Crystal & Symmetry & System & observed & Functional & Remark & Result \\
\hline
hafnium telluride Hf2Te11 & C2/m & element: Te & - & r2SCAN meta-GGA & - & average screening contribution to the Te 3d5/2 shift 0.27 eV \\
magnesium beryllium iodide MgBeI4 & I222 & - & - & r2SCAN+rVV10 & - & magnetic moment 0.00 μB/atom \\
Cd2GeSiP4 & I-4 & In on Cd's site & - & the study of a defect (r2SCAN, against HSE06's band edges, with one trapped carrier's self-interaction removed) & - & ΔHf of the defect at EF = E_VBM + Eg/2 in its most favorable growth limit 0.28 eV \\
Ti-Co-Ga compound TiCoGa5 & I4/mmm & - & - & r2SCAN meta-GGA & - & volumetric mass density 7.16 g/cm3; energy above the convex hull of competing phases 23 meV/atom; cohesive energy (E_coh) 3.67 eV/atom; D(EF) 0.38 per eV per atom \\
Na3LiDy4Pd24O32 & Imm2 & - & - & HSE06 hybrid DFT & - & volumetric mass density 8.39 g/cm3; energy above the convex hull of competing phases 5 meV/atom \\
L12 FePt3 & Pm-3m & - & ordered moment 3.3 μB (Cu3Au type, for Fe, atomically ordered, neutron diffraction); FePt3 (disordered, Fm-3m): saturation moment per atom 1 μB (disordered by plastic deformation, 24.9 at.% Fe) & r2SCAN meta-GGA & - & largest site-resolved magnetic moment 3.62 Bohr magnetons; Js 0.00 T; absolute value of the spin polarization at EF 0.00 %; energy advantage of parallel spin alignment over the best alternative arrangement -33 meV per magnetic atom \\
CaPb2MgO6 & R3 & - & - & r2SCAN meta-GGA & - & volumetric mass density 7.22 g/cm3; energy above the convex hull of competing phases 23 meV/atom; cohesive energy (E_coh) 4.50 eV/atom \\
TlBaCaY(C2O4)4·8H2O & C2 & - & - & HSE06 hybrid DFT & - & theoretical smallest direct band-gap energy Eg,dir 4.60 eV; theoretical band gap including spin-orbit coupling 4.57 eV \\
Mo5Ba6BO23 & P-1 & spin-unpolarized & - & r2SCAN+U & - & theoretical smallest direct band-gap energy Eg,dir 2.97 eV \\
Lu8YAl7O24 & P-1 & - & - & PBE0 & - & volumetric mass density 8.21 g/cm3; energy above the convex hull of competing phases 75 meV/atom \\
magnesium nickel scandium oxide Mg10Ni5Sc4O21 & C2/c & - & - & r2SCAN+U & - & shear modulus of elasticity 109 GPa; Young's modulus (Y) 269 GPa \\
copper zinc aluminum sulfide CuZn2AlS4 & I-42m & (101) slab, slab: large & - & the study of adsorption in HSE06+D4 (starting from r2SCAN's structures) & - & E_ads of CO (HSE06+D4) -0.79 eV \\
pyrite ReN2 & - & - & - & r2SCAN meta-GGA & - & magnetic moment 0.00 μB/atom \\
(001) CaFe2O4-type In2SrO4 surface & - & - & - & the study of adsorption in HSE06 (starting from r2SCAN's structures) & - & CO adsorption energy (HSE06) -0.34 eV \\
AlBeHgCuTe4 & I-4 & - & - & r2SCAN meta-GGA & - & cell volume per atom 27.9 Å^3/atom \\
N6H24Tl3Mg8RuF27 & P1 & element: H & - & HSE06 hybrid DFT & - & mean hydrogen binding energy at interstitial sites -0.95 eV; volume expansion upon H insertion 3.5 %; theoretical Eg after H filling 2.95 eV \\
LuNb3O6 & P6322 & - & - & r2SCAN meta-GGA & - & incompressibility 172 GPa \\
NaSn6Ge24WTe32 & R3m & - & - & r2SCAN+rVV10 & the magnetic order is undecided & magnetic moment 0.05 μB/atom \\
gallium tin iridium oxide Ga23Sn6IrO48 & P1 & - & - & r2SCANh & - & volumetric mass density 6.07 g/cm3; energy above the convex hull of competing phases 38 meV/atom \\
Al4Pt2Ir4NbTa5Sb2 & C2 & - & - & r2SCAN meta-GGA & - & theoretical VBM–CBM gap 0.00 eV \\
K-Li compound K4Li25 & I-43m & - & - & r2SCAN meta-GGA & - & E_f 0.10 eV/atom \\
KNb3Mo2O14 & R-3m & (0001) surface, slab: large & - & the study of adsorption in HSE06+D4 (starting from r2SCAN's structures) & - & E_ads of OH (HSE06+D4) 2.49 eV \\
cesium scandium zirconium nitride CsSc2Zr5N8 & P-6m2 & - & - & r2SCAN+rVV10 & - & E_f -1.89 eV/atom \\
MnHgCu9RbSb4S13 & C2 & - & - & HSE06 hybrid DFT & - & cell volume per atom 21.5 Å^3/atom \\
lanthanum actinium nitride LaAcN2 & Pmm2 & (010) slab & - & band alignment in G0W0 (on r2SCAN's bands) & - & ionisation energy of the most stable surface (G₀W₀) 3.12 eV; EA (G0W0) 1.91 eV \\
silver titanium tin sulfide Ag12Ti5SnS18 & P1 & - & - & r2SCAN+rVV10 & - & volumetric mass density 5.18 g/cm3; energy above the convex hull of competing phases 37 meV/atom; cohesive energy (E_coh) 4.07 eV/atom \\
lanthanum gallium molybdenum oxide La3Ga3Mo2O12 & Ia-3d & - & - & r2SCAN meta-GGA & - & cell volume per atom 13.3 Å^3/atom \\
V9Te8 & Pm & - & - & r2SCAN meta-GGA & the magnetic order is undecided & largest site-resolved magnetic moment 2.19 Bohr magnetons; Js 0.00 T; absolute value of the spin polarization at EF 0.00 % \\
scandium aluminum nitride ScAlN2 & R-3m & - & - & the study of doping limits (r2SCAN, against HSE06's band edges) & - & p-type Fermi level limit above Ev 0.07 eV; n-type Fermi-level limit below EC -0.91 eV \\
chalcopyrite CdGeAs2 & I-42d & - & - & r2SCAN+rVV10 & - & magnetic moment 0.00 μB/atom \\
(111) CaBiZnO6As surface & Pnma & - & - & r2SCAN meta-GGA & - & specific surface energy 0.80 J m-2 \\
delta-CaTeO3 & - & - & - & r2SCAN+rVV10 & - & shear modulus of elasticity 17 GPa; Young's modulus (Y) 42 GPa \\